Calculated properties

EtSH adsorbed on amorphous Al2O3 with 7.2 F per nm², molecularly adsorbed at 0.90 per nm²
functional: ωB97M-V//r2SCAN+rVV10
remark: not checked against measurements; one small patch, and a learned potential made the glass; the surface is metastable, as it has a lower form; a bond of the surface opens
adsorption energy (negative if bound): -1.25 eV

wz-ZnO with a cation-site Mg concentration of 16.7%, (0001)-oriented film at 0% biaxial strain, single Zn40Mg8O48 special quasirandom structure, lowest unconstrained polarization-switching path found for 48 formula units
functional: HSE06 on r2SCAN+rVV10 geometries
remark: not checked against measurements
switching barrier: 54.5 meV per formula unit

diffusion of subsurface H toward the stepped Mo(321) surface, 1.8 H atoms/nm², from the lowest-energy site at a depth of 2.15–4.3 Å to the lowest-energy site within 2.15 Å below the surface
functional: BEEF-vdW on rescaled rev-vdW-DF2 geometries
overall barrier (without zero-point energy): 0.24 eV

the gas-phase dissociative electron attachment e⁻ + Htriaz → (CH3)2CHNHNNC(CH3)2 + H⁻, parent molecule: 1,3-diisopropyltriazene
functional: ωB97M-V//ωB97X-D3(BJ)
remark: not checked against measurements
thermochemical threshold energy at 0 K: 2.48 eV

H-terminated Si0.25Ge0.75(001)-(2×1), reaction H* + H* → H2(g) (recombinative desorption) at neighbouring atoms of two dimers in one row (Si-H and Si-H), 2.51 nm² supercell
functional: HSE06-D3(BJ)//r2SCAN+rVV10
remark: not checked against measurements; one random arrangement of the alloy
reaction energy (to the separated products): 2.35 eV
reaction energy (to the adsorbed products, before desorption): 2.28 eV
desorption energy of the gaseous product: 0.08 eV

a-InGaZnO4 model prepared by cooling at 270 K/ps, In atom (bonded to 6 O; 3.94 Å from the defect) at an O vacancy (charge +2; the missing O was bonded to 2 Ga and 1 Zn; nearest metals Ga at 2.1 Å, Ga at 2.7 Å, Zn at 2.7 Å, Ga at 3.4 Å and Zn at 3.9 Å)
functional: r2SCAN
remark: not checked against measurements; a learned potential made the glass; without the cell's charged background, about 0.2 eV higher per unit of positive charge; with the core hole its sign may differ
initial-state In 1s binding-energy shift (relative to its element's mean in the defect-free film): 0.12 eV
initial-state In 1s binding-energy shift (relative to the same atom without the defect): 0.13 eV

dried non-crystalline SiO2 with strained, surface-exposed Si and free OH at an areal density of 1.4 nm⁻², Cl atom (in Cl5Ta; bonded to Ta; Cl-Ta 2.32 Å; one of 3 alike) of reacted TaCl5 (inserted into a surface Si-O bond), surface coverage 0.69 nm⁻²
functional: PBEsol ΔSCF on r2SCAN+rVV10 geometries
remark: not checked against measurements; one small patch, and a learned potential made the glass; the surface is metastable, as it has a lower form; other products may be lower
core-level Cl 2p3/2 binding-energy shift (relative to Cl bonded to Ta in gaseous TaCl5, the mean over its unlike such atoms): -1.53 eV

amorphous oxide with a metal composition of In:Ga:Zn = 10:1:1, O atom (neighbours Ga at 2.05 Å (which has 6 O), In at 2.13 Å (6 O), In at 2.15 Å (5 O), In at 2.19 Å (6 O)), quenched structure 3, no defects
functional: LAK ΔSCF on r2SCAN geometries
remark: not checked against measurements; a learned potential made the glass
core-level O 1s binding-energy shift (relative to its element's mean in the defect-free film): 0.36 eV

gaseous GeMe3(StBu), name: (tert-butanethiolato)trimethylgermane
functional: r2SCAN-D4//ωB97X-D3(BJ)
remark: not checked against measurements
vertical ionization energy: 7.98 eV
adiabatic ionization energy: 7.77 eV

baddeleyite-type hafnium(IV) oxide, Ru_Hf defect, charge +2, spin 1, about C1 symmetry, nucleus: O with 1 Ru at 2.11 Å, 3 Hf at 2.21 to 2.29 Å and 2 O at 2.38 to 2.39 Å, 2.11 Å from the atom with the most spin
functional: DD-PBE0 on HSE06 geometries
isotropic ¹⁷O hyperfine coupling a: 2.62 MHz
axial ¹⁷O hyperfine coupling b (A∥ = a + 2b): 5.21 MHz
quadrupole coupling eQVzz/h of ¹⁷O: -7.24 MHz
net spin on the atom (in its Voronoi cell): -0.039 electrons

bulk ruthenium (P63/mmc), etch reaction Ru(s) + 4 CO(g) → Ru(CO)4(g)
functional: r2SCAN+rVV10
overall reaction energy per atom removed: -2.05 eV

bilayer of WSSe (S-W-Se from the bottom) on MoSSe (Se-Mo-S from the bottom) sliding from AbA BaB to AbA CbC stacking, registry given bottom first, anions in caps, strained to a shared lattice constant a
functional: optB86b-vdW
remark: not checked against measurements; sensitive to the choice of valence shells
interlayer binding energy (in AbA BaB stacking): 24.85 meV/Å²
sliding barrier (out of AbA BaB stacking): 18.80 meV per unit cell
sliding barrier per area (out of AbA BaB stacking): 2.083 meV/Å²
sliding barrier (out of AbA CbC stacking): 8.86 meV per unit cell
peak interlayer shear stress (out of AbA BaB stacking): 490 MPa

Si(111), H-capped at every top Si atom, with Cl in place of 2.6 H per nm², removal of one surface atom as SiCl2(g), 1.15 nm² supercell
functional: RPBE//r2SCAN+rVV10
remark: not checked against measurements; an upper bound
removal energy (at the easiest site found, with any ligands taken from the surface): 5.40 eV

organosilicate glass (SiCOH) with two methyl groups to three Si (modelled as Si27C18O45H54), reaction Si-O + HBr → Si-Br + H-O of one molecule with one Si-O bond, at one 1.63 Å bond picked for a low transition state, with the attacked Si bonded to 3 O and 1 C, and the leaving O to 2 Si at an angle of 140° to the bond
functional: r2SCAN on r2SCAN+rVV10 geometries
remark: not checked against measurements; the glass is a bond-switching model
energy of the molecule beside the bond before it reacts (relative to the free gas and the empty glass): -0.12 eV

gaseous Co(NO)⁺, cation of: nitrosylcobalt
functional: ωB97M-V//ωB97X-D3(BJ)
remark: spin-contaminated
ground-state spin multiplicity: 2

SiCl2 adsorbate on a hydroxylated monoclinic ZrO2(-111) surface with a bridging OH coverage of 4.5 per nm², molecularly adsorbed at 0.75 per nm²
functional: HSE06-D3//r2SCAN+rVV10
remark: not checked against measurements; a bond of the surface opens
adsorption energy (negative if bound): -2.90 eV

atomic Al adsorbed on Al/Sc-terminated Al3Sc(111) precovered with 13.8 Al per nm², supercell area of 1.16 nm²
functional: rev-vdW-DF2
shortest bond from adsorbate Al to surface Al: 2.60 Å

paired Y_Al and O_N substituents at the 180° DW on (10-10) in wz-AlN, zigzag inversion domain boundary (IDB*), charge state q = +1, defect at fractional coordinates (0.333, 0.667, 0) and (-0.333, 0.333, 0) of the non-polar parent cell, one defect per 93 Å² of wall, planar wall motion
functional: r2SCAN+rVV10
remark: not checked against measurements; uncorrected for its images' field, which can attract the wall
highest overall climb for the wall to pass the defect (easier direction): 3.311 eV
highest overall climb for the wall to pass the defect (harder direction): 3.388 eV

2H-WSe2 (P63/mmc) with N on 1.56% of the Se sites (5.0×10²⁰ cm⁻³), bulk layered crystal, periodic array of neutral dopants, at the undoped r2SCAN+rVV10 lattice, no spin-orbit coupling
functional: TASK on r2SCAN+rVV10 geometries
remark: not checked against measurements; its carriers are neither clearly free nor bound
shift on doping of the lowest level into which the conduction band edge splits (minority spin): 0.037 eV
spectral weight of the lowest level into which the conduction band edge splits (minority spin): 74 %
shift on doping of the second-lowest level into which the conduction band edge splits (minority spin): 0.147 eV
spectral weight of the second-lowest level into which the conduction band edge splits (minority spin): 20 %

clean W(110), bis(cyclopentadienyl)dimethylhafnium adsorbed on a full inhibitor layer of pyridine (bound by pyridine → C5H4N* + ½ H2; 4.7 per nm²), surface cell area 1.48 nm²
functional: transition-state theory on rev-vdW-DF2//r2SCAN+rVV10
remark: not checked against measurements; with estimated vibrations
log10 of the rate constant of molecular desorption in s⁻¹ (150 °C): 12.2

amorphous In-Ga-Zn oxide (In:Ga:Zn = 4:1:1), In atom (with a share of the trapped electrons; neighbours O at 2.09, 2.18, 2.23 and 2.49 Å; nearest metal Zn at 3.06 Å; 1.69 Å from the defect) at an O vacancy (charge 0; the missing O was bonded to 3 In and 1 Zn; nearest metals In at 1.7 Å, In at 2.1 Å, Zn at 2.3 Å, In at 2.4 Å and Zn at 3.3 Å)
functional: LAK ΔSCF on r2SCAN geometries
remark: not checked against measurements; a learned potential made the glass; it may ionize in a larger cell
core-level In 3d binding-energy shift (relative to its element's mean in the defect-free film): -0.54 eV

zincblende boron monophosphide, Y_B defect, neutral charge state, relaxed off-site Y, defect density 1e20 cm^-3
functional: HSE06 (partly with r2SCAN force constants) + T-matrix and Boltzmann transport
remark: the same calculation in r2SCAN missed its lab check; may not be converged in the phonon mesh; from a small supercell, whose images affect the defect strongly
reduction of the lattice thermal conductivity at 300 K: 78 %
added thermal resistivity at 300 K: 6.7 m K/kW

La-doped, O-deficient tetragonal Hf0.5Zr0.5O2 (P42/nmc) with La on 6.25% of cation sites and compensating vacancies on 1.56% of O sites, Hf15Zr15La2O63 SQS supercell, one configuration, matched to the polar phase's (111) plane at -1% biaxial strain, own lowest-energy orientation
functional: r2SCAN+rVV10
remark: not checked against measurements; the tetragonal cell is distorted, and is tetragonal only on average
shortest edge of the pseudocubic cell: 5.104 Å
middle edge of the pseudocubic cell: 5.115 Å
longest edge of the pseudocubic cell: 5.232 Å

interstitial-type H defect near the boundary of non-crystalline SiO2 on non-crystalline InGaZnO4, on the a-SiO2 side, 0.6 Å from interface 2, bonds: 1 O at charge +1, 1 Si at charge -1
functional: r2SCAN
remark: one site in one model; shallow levels aren't counted
stable charge across the gap of amorphous InGaZnO4: 1 e